{"compound": "clean β-Si₃N₄(0001) slab", "system": "Cl atom (bonded to Hf) of intact adsorbed HfCl4, θ = 0.67 nm⁻²", "method": "r2SCAN+rVV10", "remark": "the surface is metastable, as it has a lower form; partly dissociated, with a bond stretched by over 18%", "bond length d(Cl-Hf) [Å]": 2.38, "z coordinate relative to the highest non-hydrogen atom of the slab without adsorbate [Å]": 3.2}
{"compound": "bare Ir(111)", "system": "Cl atom (in Cl3Hf; bonded to Hf, and to Ir of the surface) of the adsorbed product of the step HfCl4 → HfCl3* + Cl*, coverage 0.98 per nm²", "method": "r2SCAN+rVV10", "remark": "the product may have lower forms", "bond length d(Cl-Hf) [Å]": 2.41, "d(Cl–Ir_surf) [Å]": 2.53, "z coordinate relative to the highest non-hydrogen atom of the slab without adsorbate [Å]": 2.6}
{"compound": "am-HfO₂ with a surface OH concentration of 6.7 per nm²", "system": "Cl atom (in Cl3Hf; bonded to Hf, and to Hf of the surface) of the adsorbed product of the step O-H* + HfCl4 → O-HfCl3* + HCl, θ = 0.84 nm⁻²", "method": "r2SCAN+rVV10", "remark": "one small patch, and a learned potential made the glass; the product may have lower forms", "bond length d(Cl-Hf) [Å]": 2.47, "d(Cl–Hf_surf) [Å]": 2.88, "z coordinate relative to the highest non-hydrogen atom of the slab without adsorbate [Å]": -0.5}
{"compound": "(101) face of alpha-cristobalite SiO₂ carrying 4.9 hydroxyls per square nanometre as single silanols", "system": "Cl atom (in Cl3H2HfO3Sn; bonded to Hf; accepting an H bond from O; one of 3 alike) of the adsorbed product of the step Sn-O-H* + HfCl4 → Sn-O-HfCl3* + HCl (earlier: SnCl4 binds at O-H and loses Cl as HCl, then H2O replaces the grafted group's Cl with OH, releasing HCl (three times)), θ = 0.61 nm⁻²", "method": "r2SCAN+rVV10", "remark": "the product may have lower forms", "bond length d(Cl-Hf) [Å]": 2.39, "accepted H-bond length (H···acceptor, O donor) [Å]": 2.40, "z coordinate relative to the highest non-hydrogen atom of the slab without adsorbate [Å]": 2.1}
{"compound": "bare Ru(0001)", "system": "Cl atom (bonded to Hf, and to 2 Ru of the surface; one of 2 alike) of intact adsorbed HfCp2Cl2, coverage 0.99 per nm²", "method": "r2SCAN+rVV10", "remark": "at best metastable, as a reacted form is lower", "bond length d(Cl-Hf) [Å]": 2.66, "shortest Cl(adsorbate)–Ru(surface) bond length [Å]": 2.51, "length of the longest bond from chlorine to surface ruthenium [Å]": 2.52, "z coordinate relative to the highest non-hydrogen atom of the slab without adsorbate [Å]": 2.1}
{"compound": "clean Rh(111)", "system": "Cl atom (in Cl3Hf; bonded to Hf) of the adsorbed product of the step HfCl4 → HfCl3* + Cl*, θ = 1.01 nm⁻²", "method": "r2SCAN+rVV10", "remark": "the product may have lower forms", "bond length d(Cl-Hf) [Å]": 2.33, "z coordinate relative to the highest non-hydrogen atom of the slab without adsorbate [Å]": 3.9}
{"compound": "hydroxylated α-Al2O3(1-102), with 4.1 terminal OH and 4.1 bridging OH per nm²", "system": "Cl atom (in Cl3Hf; bonded to Hf, and to Al of the surface; accepting an H bond from O; one of 2 alike) of the adsorbed product of the step O-H* + HfCl4 → O-HfCl3* + HCl, coverage 0.82 per nm²", "method": "r2SCAN+rVV10", "remark": "the product may have lower forms", "bond length d(Cl-Hf) [Å]": 2.50, "d(Cl–Al_surf) [Å]": 2.39, "accepted H-bond length (H···acceptor, O donor) [Å]": 2.49, "z coordinate relative to the highest non-hydrogen atom of the slab without adsorbate [Å]": 0.7}
{"compound": "CoSi₂(111) (bare, Si-Co-Si termination)", "system": "Cl atom (bonded to Hf; one of 2 alike) of intact adsorbed HfCl4, θ = 0.91 nm⁻²", "method": "r2SCAN+rVV10", "remark": "at best metastable, as a reacted form is lower", "bond length d(Cl-Hf) [Å]": 2.34, "z coordinate relative to the highest non-hydrogen atom of the slab without adsorbate [Å]": 3.2}
{"compound": "OH/H₂O-terminated GaN(0001) (3:1, one adsorbate on each top Ga atom)", "system": "Cl atom (in Cl3Hf; bonded to Hf; accepting an H bond from O; one of 3 alike) of the adsorbed product of the step O-H* + HfCl4 → O-HfCl3* + HCl, θ = 0.95 nm⁻²", "method": "r2SCAN+rVV10", "remark": "the slab has an unscreened polarization field; the surface is metastable, as it has a lower form; the product may have lower forms", "bond length d(Cl-Hf) [Å]": 2.42, "accepted H-bond length (H···acceptor, O donor) [Å]": 2.09, "z coordinate relative to the highest non-hydrogen atom of the slab without adsorbate [Å]": 2.5}
{"compound": "Mo(110) with half a monolayer of O adsorbed at three-fold hollows in a (2×1) pattern", "system": "Cl atom (bonded to Hf, and to 2 Mo of the surface) of intact adsorbed HfCl4, θ = 0.89 nm⁻²", "method": "r2SCAN+rVV10", "remark": "at best metastable, as a reacted form is lower", "bond length d(Cl-Hf) [Å]": 2.57, "shortest Cl(adsorbate)–Mo(surface) bond length [Å]": 2.60, "length of the longest bond from chlorine to surface molybdenum [Å]": 2.89, "z coordinate relative to the highest non-hydrogen atom of the slab without adsorbate [Å]": 1.3}
{"compound": "bare Al(111)", "system": "Cl atom (bonded to Hf; one of 2 alike) of intact adsorbed HfCl4, coverage 0.91 per nm²", "method": "r2SCAN+rVV10", "bond length d(Cl-Hf) [Å]": 2.35, "z coordinate relative to the highest non-hydrogen atom of the slab without adsorbate [Å]": 3.6}